Computed values

MoCl₅/a-Al₂O₃ (7.2 F nm⁻²), intact molecule, surface coverage 0.90 nm^-2 / r2SCAN+rVV10 (remark: not checked against measurements; one small patch, and a learned potential made the glass; the surface is metastable, as it has a lower form; at best metastable, as a reacted form is lower in r2SCAN+rVV10) / E_ads (negative for stable adsorption): -1.47 eV
an extra Rh atom in amorphous ZrO2, mean over cells' lowest sites / DFT (r2SCAN) (remark: not checked against measurements; a learned potential made the glass) / (3+/2+) level relative to the valence band maximum: 1.79 eV / (2+/+) level relative to the valence band maximum: 2.02 eV / (+/0) level relative to the valence band maximum: 2.84 eV / (0/-) level relative to the valence band maximum: 2.86 eV
O_i in a-In-Ga-Zn-O (In:Ga:Zn = 1:1:2) / DFT (r2SCAN) (remark: a learned potential made the glass; not checked against measurements; it may sooner change its charge at most sites; a lower hop is often missed) / standard deviation over sites of the lowest single-hop barrier (charge 0, the O-O bond passes to another pair of O): 0.18 eV
HfO2 [Pca21], Sr on Hf's site next to a vacancy of O, charge +1, spin 1/2, on the O site with 3 Hf at a mean 2.10 Å, about C1 symmetry, nucleus: O with 3 Hf at 2.10 to 2.19 Å and 1 O at 2.19 Å, 2.19 Å from the atom with the most spin / r2SCAN on HSE06 geometries (remark: this charge is never the stable one; the electron may be partly the host's own; in a test radical the isotropic part was over 25% off the all-electron value) / ¹⁷O A_iso: -80.9 MHz / anisotropic ¹⁷O hyperfine coupling constant b (A∥ = a + 2b): -70.5 MHz
Nb_Si in TaSi₂(101̄2) (Si termination, depth 1.9 Å) / BEEF-vdW on rescaled rev-vdW-DF2 geometries (remark: the same calculation in rev-vdW-DF2 missed its lab check on pure metals) / Nb-for-Si substitution energy vs. solid niobium and silicon: 1.76 eV / energy of segregation from the corresponding site 4.2 Å deep to this site (negative if favorable): -0.11 eV
orthorhombic dimolybdenum carbide (Mo₂C) [Pbcn], vacancy-mediated migration of iridium, Mo-site substitution plus Mo vacancy, a < c < b cell convention / optB86b-vdW on r2SCAN geometries (remark: not checked against measurements) / vacancy–solute binding energy, positive for attraction: 0.44 eV
Sn substituting for Ta in amorphous Ta₄N, unweighted average over sites / DFT (r2SCAN) (remark: not checked against measurements; a learned potential made the glass; other atoms move most in some hops; some hops don't start from their lowest state; only 2 sites gave a value; sites were chosen for an easy hop of the host's atom) / migration energy for exchange with a neighbouring Ta vacancy: 1.07 eV
first transition state in the aqueous cleavage of the Ge-Ge bond of GeH(GeH3)(OH)-GeH3 (a cluster model of germanium) by HF with H3O⁺, 3 further explicit waters, etchant at 1 mol/L, its parts already together, associative path; at this point: Ge-F forms and H transfer / ωB97M-V/SMD//B3LYP-D4 / Wiberg index of the scissile Ge–Ge bond to the leaving group: 0.97 / IAO partial charge of the central Ge: 0.53 e / IAO charge q(Ge) of the leaving atom: 0.30 e / bond order (Wiberg) of the nascent Ge–F bond: 0.21
cubic Ir-Al compound IrAl [Pm3̄m], Ru_Ir center / RPBE on r2SCAN geometries (remark: not checked against measurements) / solution energy of Ru relative to bulk Ru and bulk Ir: -0.24 eV
RuCl₄ + SiH(CH₃)₃ → RuHCl₃ + SiCl(CH₃)₃ TS (ligand exchange, gas phase), via the spin-singlet route / ωB97X-D3(BJ) / breaking ruthenium–chlorine bond distance: 2.24 angstrom / Mayer bond order of the breaking Ru–Cl bond: 0.81 / breaking silicon–hydrogen bond distance: 1.82 angstrom / Mayer bond order of the breaking Si–H bond: 0.28 / length of the developing ruthenium–hydrogen bond: 1.61 angstrom / Mayer bond index for the forming Ru-H bond: 0.59
Mg-decorated Σ9 (114)[11̄0] symmetric tilt grain boundary in bcc W, solute in place of W, solute density per area 4.69 nm⁻² / PBEsol + Landauer transport (remark: the same calculation in r2SCAN missed its lab check on pure metals' clean boundaries; may not be converged) / change in specific resistance relative to the clean grain boundary: 0.27 fΩ m² / RA: 1.50 fΩ m² / mean probability of electron backscattering at the interface: 58.7 % / Landauer conductance per unit cross-sectional area: 0.3920 ×10¹⁵ S/m²
cubic molybdenum (Mo) [Im3̄m], W_Mo + H_i defect complex, 108-atom host supercell / PBEsol on rescaled r2SCAN geometries (remark: not checked against measurements) / E_bind for the most energetically favourable geometry found (positive if bound): 0.001 eV
amorphous GeSe2, one HCl molecule / transition-state theory on PBE0-D3(BJ) on r2SCAN+rVV10 geometries (remark: not checked against measurements; a learned potential made the glass; may hold only below about 10^4 Pa; uncertain by an order of magnitude or more; a real film may be far more permeable; in some cells the gas only turns or shifts at the saddle, or the barrier is only a lower bound for its path, or a lower path may be missing, or the top is approximate, as no saddle converged, or one of the path's saddles is unconfirmed, so the barrier may be too low) / decadic logarithm of the gas permeability coefficient in mol/(m s Pa), low-concentration limit, 25 °C, median of 5 model cells: -22.9
non-crystalline In–Ga–Zn oxide with [In]:[Ga]:[Zn] = 2:3:1, Ga atom (bonded to 5 O at 1.89 to 2.02 Å), sample 3, generated by quenching, no defect introduced / r2SCAN with semicore states (remark: such values missed their lab check; a learned potential made the glass) / ⁷¹Ga NMR quadrupolar coupling parameter C_Q: 16.1 MHz
Ag substitution for W at the (112)[11̄0] symmetric tilt GB in C11b-type WSi₂, solute coverage of one atom per 0.82 nm² / DFT (PBEsol) (remark: not checked against measurements) / solute-induced change in the work of separation per solute atom in the Rice-Wang model, lowest-energy site on either fracture surface (negative = embrittling): -2.21 eV
In-Ga-O in the amorphous phase (In:Ga at. ratio 2:1), O atom (bonded to 3 In and 1 Ga; 3.72 Å from the defect) at an O vacancy holding one H (charge +1; as H on metal; the missing O was bonded to 4 In; nearest metals In at 2.2 Å, In at 2.2 Å, In at 2.4 Å, In at 2.6 Å and In at 3.6 Å) / DFT (r2SCAN) (remark: not checked against measurements; a learned potential made the glass; without the cell's charged background, about 0.2 eV higher per unit of positive charge; with the core hole its sign may differ) / O 1s BE shift (initial state only) vs. mean O BE of the defect-free film: 0.41 eV / initial-state contribution to the O 1s binding energy shift, referenced to the same atom with no defect present: 0.02 eV
non-crystalline In–Ga–Zn oxide with [In]:[Ga]:[Zn] = 1:4:1, O atom (neighbours Zn at 1.93 Å (which has 5 O), Zn at 1.95 Å (4 O), Ga at 2.05 Å (5 O), In at 2.47 Å (4 O); 3.47 Å from the defect) at an O vacancy (charge 0; the missing O was bonded to 1 In, 1 Ga and 1 Zn; nearest metals Ga at 1.5 Å, In at 1.8 Å, Zn at 2.5 Å, Ga at 3.3 Å and Ga at 3.5 Å) / LAK with a full core hole on r2SCAN geometries (remark: such values missed their lab check; a learned potential made the glass) / O K-edge absorption onset shift relative to the same atom without the defect: -0.42 eV / O K-edge XANES centroid shift (same atom, with defect minus without): 0.05 eV
cubic yttrium(III) oxide [Ia3̄], Ge_Y-Oᵢ complex, charge 0, spin 1/2, on the Y site with 6 O at a mean 2.28 Å, about C1 symmetry, nucleus: O with 1 Ge at 1.75 Å and 3 Y at 2.43 to 3.03 Å, 2.19 Å from the atom with the most spin / hybrid DFT (HSE06) (remark: this charge is never the stable one) / smallest-magnitude principal value of the ¹⁷O hyperfine tensor: -88.0 MHz / oxygen-17 hyperfine interaction tensor eigenvalue with the middle absolute value: -88.5 MHz / oxygen-17 hyperfine interaction tensor eigenvalue farthest from zero: -156 MHz / core contribution to the ¹⁷O Fermi contact term: 18.1 MHz
the gas-phase ion-pair formation e⁻ + GaMe2(nBu) → GaMe(nBu)⁺ + CH3⁻ + e⁻ / CCSD(T)//ωB97X-D3(BJ) (remark: not checked against measurements) / 0 K thermochemical threshold energy: 8.82 eV
monoclinic IGZO (InGaZnO₄) [P2/m], Re_Ga center, Ga and Zn ordered in rows, charge +2, spin 1, about Cs symmetry, nucleus: Ga with 4 O at 1.85 to 1.91 Å, 3.26 Å from the atom with the most spin / DD-PBE0 on HSE06 geometries / ⁶⁹Ga quadrupole coupling constant: 11.6 MHz / Voronoi atomic spin population ρ: 0.008 electrons
one Mn_Ti substitutional defect at 4.2 Å depth under the TiN(100) surface / RPBE on rescaled rev-vdW-DF2 geometries (remark: the same calculation in rev-vdW-DF2 missed its lab check on pure metals) / substitutional defect formation energy E_f (μ_Mn from the isolated atom, μ_Ti from the elemental solid): -0.14 eV
protonolysis channel of the gas-phase Co(CH₂CHCH₂)(CO)₃ + HN(CH₃)₂ reaction leading to Co(N(CH₃)₂)(CO)₃ + CH₃CHCH₂ / transition-state theory with Eckart tunneling on r2SCAN-D4//ωB97X-D3(BJ) (remark: the same calculation in ωB97M-V missed its lab check on rates; needs a change of spin, so may be far slower) / log10 of the high-pressure-limit rate constant (cm³ molecule⁻¹ s⁻¹) for the triplet pathway at 100 °C: -34.3 / log10 of the high-pressure-limit rate constant (cm³ molecule⁻¹ s⁻¹) for the triplet pathway at 200 °C: -29.9 / log10 of the high-pressure-limit rate constant (cm³ molecule⁻¹ s⁻¹) for the triplet pathway at 300 °C: -27.0 / log10 of the high-pressure-limit rate constant (cm³ molecule⁻¹ s⁻¹) for the triplet pathway at 400 °C: -24.8
tetragonal zirconium orthosilicate (ZrSiO₄) [I4₁/amd], F_O-Hᵢ complex, charge +1, spin 1/2, about C1 symmetry, nucleus: O with 1 Si at 1.61 Å and 2 Zr at 2.12 to 2.20 Å, 2.12 Å from the atom with the most spin / DD-PBE0 on HSE06 geometries (remark: this charge is never the stable one) / ¹⁷O A_iso: 6.24 MHz / anisotropic ¹⁷O hyperfine coupling constant b (A∥ = a + 2b): -3.13 MHz / ¹⁷O quadrupole coupling constant: 2.90 MHz / Voronoi atomic spin population ρ: 0.049 electrons
cluster of 6 Mn atoms on the bare TaC(100) surface, adsorption only, no surface reaction / RPBE (remark: the same calculation in r2SCAN+rVV10 missed its lab check) / energy change on going from the flat-lying to the heaped or upright form: 0.02 eV
cubic Pt-Al compound PtAl [P2₁3], freestanding 0.73 nm thick membrane with (100) surface orientation, made, 6-atomic-layer slab, both sides Al/Pt-terminated and cleaved 0.92 Å above the next Al/Pt plane, top side covered by an ordered N overlayer (4.2 atoms nm⁻²), at 300 K, current parallel to the less conductive in-plane <100> axis / RPBE on rescaled r2SCAN geometries (remark: not checked against measurements) / ballistic conductance per unit width: 2.90 G₀/nm / conductance per unit cross-section in the ballistic limit: 0.303 ×10¹⁵ S/m² / per-area ballistic conductance ratio (G/A)/(G/A)_bulk: 1.31 / ratio of electrical conductivity to that of the bulk for a common constant relaxation time: 0.899 / ballistic conductance relative to the clean film along the same crystal direction: 0.620
HfO2 on Si(001), Si atom (bonded to 1 N at 1.83 Å and 3 Si at 2.34 to 2.47 Å; bonded to the added N; 1.7 Å into the Si from the interface) at a Si dangling bond (backed by three Si) with N in place of the Si (charge 0; 1.0 Å into the Si from the interface) in a stack / PBEsol ΔSCF on HSE06 geometries (remark: atoms' shifts narrowly missed their lab check; one small model of the interface; the frozen core made Si's shifts 12% too large in test molecules) / ΔBE(Si 2p) vs. the interior mean of defect-free Si: 0.84 eV / initial-state contribution to the Si 2p core-level shift relative to the mean line position inside the defect-free Si: 0.81 eV / final-state component of the Si 2p CLS (vs. defect-free Si interior average): 0.03 eV
wurtzite gallium(III) nitride, B_Ga-V_N complex, charge +3, Cs symmetry, local vibrational mode: the 9th highest of 9, in a phonon gap / DFT (r2SCAN) (remark: its lab check passed, but had no case like this) / harm. freq.: 409 cm⁻¹ / harmonic wavenumber ν̃ after ¹¹B → ¹⁰B isotope substitution of the defect boron atom: 413 cm⁻¹
Ge DB with Ge_2O backbonding near the HfO₂/Ge(001) interface, 0.4 Å into the Ge from interface 2, the lower (001) face of Ge against HfO2, total charge 0, reaction: Ge-H → H in one of that atom's back bonds / RPBE + transition-state theory with a kT/h prefactor (remark: one path at one site in one model; not checked against measurements) / log10 of the ZPE-corrected forward rate constant in s⁻¹ at 125 °C: -1.7 / log10 of the ZPE-corrected forward rate constant in s⁻¹ at 400 °C: 4.5 / log10 of the ZPE-corrected reverse rate constant in s⁻¹ at 125 °C: 6.7 / log10 of the ZPE-corrected reverse rate constant in s⁻¹ at 400 °C: 9.4
fcc Al Σ5 (310)[001] symmetric tilt grain boundary with F segregant, solute in place of Al, solute density per area 3.96 nm⁻² / DFT (r2SCAN) (remark: the solute changed the boundary's structure) / minimum F–Al separation: 1.83 angstrom / change in grain boundary normal expansion with respect to the clean boundary: 0.03 angstrom
CH₂CH₂I* → CH₂CHI* + H* on Pt(111) / harmonic transition-state theory on rev-vdW-DF2 (remark: this method missed its lab check on barriers) / base-10 logarithm of the forward reaction rate constant in s⁻¹ at 200 °C: 4.0 / base-10 logarithm of the forward reaction rate constant in s⁻¹ at 300 °C: 5.5 / base-10 logarithm of the forward reaction rate constant in s⁻¹ at 400 °C: 6.6 / log10 of the reverse rate constant in s⁻¹ at 300 °C, per site at unit coverages: 2.4
amorphous In-Zn oxide (In:Zn = 2:1), O atom (bonded to 4 In; 3.50 Å from the defect) at interstitial H (charge -1; as a hydroxyl; nearest metals In at 2.4 Å, In at 2.5 Å, In at 2.6 Å, Zn at 2.6 Å and In at 2.9 Å) / LAK on r2SCAN geometries (remark: such values missed their lab check; a learned potential made the glass; the structure isn't a minimum in HSE06; it may ionize in a larger cell; metals trap two of the electrons, and in HSE06 such forms are almost never as stable as charge +1; includes a lasting rearrangement of the glass) / C_Q(¹⁷O): -2.57 MHz
reaction of Si(NH₂)₂(OH)-N(SiH₃)₂ (cluster model of silicon nitride) with HO₂⁻ in water that cleaves the Si-N bond of the cluster while leaving the O-O bond of HO₂⁻ intact, with 3 extra explicit water molecules and 1 M etchant, via an associative route other than the lowest route identified / LC-ωPBE-D3(BJ)/SMD//B3LYP-D4 (remark: this method missed its lab check; ωB97M-V's Si-N barriers are far below those from measured etch rates) / largest free energy barrier at 25 °C measured from the reactants or any preceding minimum: 59.3 kJ/mol